Computed values

According to PBEsol, the (10-10) surface of MgGdAg [P-62m] (6.6 Å film) (remark: not the ground state; doubtful: the cell's symmetry or starting geometry may have kept it from a lower structure) has an average nearest-neighbor distance of 2.899 angstrom, an extent of the slab's atomic coordinates along the surface normal of 5.635 angstrom and a shortest nearest-neighbor distance of 2.785 angstrom.

At the PBEsol level, the (11$\bar{2}$0) Co$_2$PdNi surface [P$\bar{6}$m2] (film thickness 7.7 Å) shows an average nearest-neighbor distance of 2.394 angstrom, an extent of the slab's atomic coordinates along the surface normal of 6.915 angstrom and a shortest nearest-neighbor distance of 2.322 angstrom.

According to r2SCAN, the (110) surface of LiTaIrAl [F-43m] (6.5 Å film) has an average nearest-neighbor distance of 2.573 angstrom, an extent of the slab's atomic coordinates along the surface normal of 6.660 angstrom and a shortest nearest-neighbor distance of 2.481 angstrom.

At the r2SCAN level, the (001) surface of BaPdSn [P213] (10.6 Å film) shows an average nearest-neighbor distance of 2.763 angstrom, an extent of the slab's atomic coordinates along the surface normal of 8.993 angstrom and a shortest nearest-neighbor distance of 2.581 angstrom.

According to r2SCAN, the (110) surface of HfTi4C2N3 [I4mm] (6.5 Å film) has an average nearest-neighbor distance of 2.090 angstrom, an extent of the slab's atomic coordinates along the surface normal of 4.475 angstrom and a shortest nearest-neighbor distance of 1.984 angstrom.

At the HSE06+D3 level, a sheet of BSe [R3m] (2 layers) shows an average nearest-neighbor distance of 1.894 angstrom, a distance between the outermost atomic planes of 10.90 angstrom and an average layer-to-layer distance of 7.339 angstrom.

According to r2SCAN, the (10$\bar{1}$0) Sc$_3$Rh$_2$PdGa$_3$ surface [P$\bar{6}$2m] (film thickness 6.2 Å) has an average nearest-neighbor distance of 2.578 angstrom, an extent of the slab's atomic coordinates along the surface normal of 4.598 angstrom and a shortest nearest-neighbor distance of 2.515 angstrom.

According to PBEsol, the (100) SrFeCoSi$_2$ surface [I$\bar{4}$m2] (film thickness 9.9 Å) has an average nearest-neighbor distance of 2.403 angstrom, an extent of the slab's atomic coordinates along the surface normal of 8.282 angstrom and a shortest nearest-neighbor distance of 2.187 angstrom.

At the rVV10 level, a two-dimensional (2D) nanosheet of manganese disulfide [R$\bar{3}$m] (layer count 2) shows an average nearest-neighbor distance of 2.352 angstrom, a distance between the outermost atomic planes of 8.788 angstrom and an average layer-to-layer distance of 6.115 angstrom.

At the r2SCAN level, the (11$\bar{2}$0) lanthanum cobalt manganite surface [R$\bar{3}$] (film thickness 8.2 Å) shows an average nearest-neighbor distance of 1.978 angstrom, an extent of the slab's atomic coordinates along the surface normal of 7.489 angstrom and a shortest nearest-neighbor distance of 1.812 angstrom.

At the PBEsol level, the (101) Y$_4$Sc$_3$ surface [I4/mmm] (film thickness 13.6 Å) shows an average nearest-neighbor distance of 3.212 angstrom, an extent of the slab's atomic coordinates along the surface normal of 13.22 angstrom and a shortest nearest-neighbor distance of 3.047 angstrom.

At the r2SCAN level, the (100) Ca$_2$Pt$_2$Sn surface [Immm] (film thickness 6.7 Å) shows an average nearest-neighbor distance of 2.745 angstrom, an extent of the slab's atomic coordinates along the surface normal of 4.393 angstrom and a shortest nearest-neighbor distance of 2.580 angstrom.

According to PBEsol, the (010) In$_4$Bi surface [C2/m] (film thickness 9.4 Å) has an average nearest-neighbor distance of 3.157 angstrom, an extent of the slab's atomic coordinates along the surface normal of 7.059 angstrom and a shortest nearest-neighbor distance of 3.089 angstrom.

At the r²SCAN+D3(BJ) level, a two-dimensional (2D) nanosheet of scandium monochloride [R$\bar{3}$m] (layer count 3) shows an average nearest-neighbor distance of 2.569 angstrom, a distance between the outermost atomic planes of 23.28 angstrom and an average layer-to-layer distance of 8.778 angstrom.

At the r2SCAN level, the (10$\bar{1}$0) CoAl$_6$Ge$_2$ surface [P$\bar{6}$2m] (film thickness 23.0 Å) shows an average nearest-neighbor distance of 2.466 angstrom, an extent of the slab's atomic coordinates along the surface normal of 21.35 angstrom and a shortest nearest-neighbor distance of 2.398 angstrom.

According to r2SCAN, the (110) Y$_2$CoZn surface [Fm$\bar{3}$m] (film thickness 12.0 Å) has an average nearest-neighbor distance of 2.828 angstrom, an extent of the slab's atomic coordinates along the surface normal of 9.849 angstrom and a shortest nearest-neighbor distance of 2.635 angstrom.

At the PBEsol level, the (100) MnCoNi$_2$ surface [I4/mmm] (film thickness 3.5 Å) shows an average nearest-neighbor distance of 2.376 angstrom, an extent of the slab's atomic coordinates along the surface normal of 2.419 angstrom and a shortest nearest-neighbor distance of 2.350 angstrom.

According to r2SCAN, the (100) Rb$_2$VF$_2$Br$_4$ surface [I4/mmm] (film thickness 11.2 Å) has an average nearest-neighbor distance of 2.477 angstrom, an extent of the slab's atomic coordinates along the surface normal of 10.96 angstrom and a shortest nearest-neighbor distance of 1.771 angstrom.

At the r2SCAN level, the (110) surface of PdSn [Pnma] (8.3 Å film) shows an average nearest-neighbor distance of 2.631 angstrom, an extent of the slab's atomic coordinates along the surface normal of 7.540 angstrom and a shortest nearest-neighbor distance of 2.591 angstrom.

At the r2SCAN level, the (10$\bar{1}$0) CoIn$_6$Bi$_2$ surface [P$\bar{6}$2m] (film thickness 13.8 Å) shows an average nearest-neighbor distance of 2.807 angstrom, an extent of the slab's atomic coordinates along the surface normal of 11.46 angstrom and a shortest nearest-neighbor distance of 2.628 angstrom.

According to r2SCAN, the (110) AgCu$_9$ surface [P4/m] (film thickness 12.2 Å) has an average nearest-neighbor distance of 2.482 angstrom, an extent of the slab's atomic coordinates along the surface normal of 11.34 angstrom and a shortest nearest-neighbor distance of 2.419 angstrom.

According to r2SCAN, the (110) Hf$_5$MoRu$_4$ surface [P4/mmm] (film thickness 9.1 Å) has an average nearest-neighbor distance of 2.728 angstrom, an extent of the slab's atomic coordinates along the surface normal of 6.969 angstrom and a shortest nearest-neighbor distance of 2.656 angstrom.

According to PBEsol, the (100) Fe$_3$Pt surface [I4/mmm] (film thickness 5.5 Å) has an average nearest-neighbor distance of 2.517 angstrom, an extent of the slab's atomic coordinates along the surface normal of 3.762 angstrom and a shortest nearest-neighbor distance of 2.480 angstrom.

According to r2SCAN, the (110) Cs$_2$Te$_3$ surface [Cmc2$_1$] (film thickness 20.6 Å) has an average nearest-neighbor distance of 3.209 angstrom, an extent of the slab's atomic coordinates along the surface normal of 20.26 angstrom and a shortest nearest-neighbor distance of 2.765 angstrom.

According to PBEsol, a (110) film of Ir2Co (about 9 Å thick ({100} on the underlying cubic axes), with Fe for the outermost Co) has an average nearest-neighbor distance of 2.529 angstrom, a distance between the outermost atomic planes of 7.411 angstrom and a nearest-neighbour distance from a substitution site to the rest of the slab of 2.503 angstrom.

According to r2SCAN, the (110) CaMg$_4$La$_5$ surface [P4/mmm] (film thickness 8.3 Å) has an average nearest-neighbor distance of 3.398 angstrom, an extent of the slab's atomic coordinates along the surface normal of 6.020 angstrom and a shortest nearest-neighbor distance of 3.261 angstrom.

At the r2SCAN level, the (11$\bar{2}$0) BaIr$_2$PdGa$_4$ surface [R$\bar{3}$m] (film thickness 10.6 Å) shows an average nearest-neighbor distance of 2.623 angstrom, an extent of the slab's atomic coordinates along the surface normal of 9.154 angstrom and a shortest nearest-neighbor distance of 2.472 angstrom.

At the r2SCAN level, the (010) surface of Ta5Mo3 [C2/m] (6.4 Å film) shows an average nearest-neighbor distance of 2.595 angstrom, an extent of the slab's atomic coordinates along the surface normal of 4.698 angstrom and a shortest nearest-neighbor distance of 2.444 angstrom.

According to r²SCAN+D3(BJ), a two-dimensional (2D) nanosheet of V$_2$Sn$_3$Se$_{10}$ [C2/m] (number of layers: 1) has an average nearest-neighbor distance of 2.580 angstrom, a distance between the outermost atomic planes of 3.359 angstrom, a lattice parameter a of 3.654 angstrom and a unit-cell parameter b of 32.68 angstrom.

At the PBEsol level, a (100) film of Co3Ga (about 7 Å thick, with Sn for the outermost Ga) shows an average nearest-neighbor distance of 2.411 angstrom, a distance between the outermost atomic planes of 6.220 angstrom and a nearest-neighbour distance from a substitution site to the rest of the slab of 2.638 angstrom.

According to r2SCAN, the (10$\bar{1}$0) Sc$_3$ZnAl$_3$Ge$_2$ surface [P$\bar{6}$2m] (film thickness 11.7 Å) has an average nearest-neighbor distance of 2.631 angstrom, an extent of the slab's atomic coordinates along the surface normal of 10.36 angstrom and a shortest nearest-neighbor distance of 2.527 angstrom.

According to r2SCAN, the (100) CaMgSb surface [I4/mmm] (film thickness 8.8 Å) has an average nearest-neighbor distance of 3.032 angstrom, an extent of the slab's atomic coordinates along the surface normal of 6.891 angstrom and a shortest nearest-neighbor distance of 2.924 angstrom.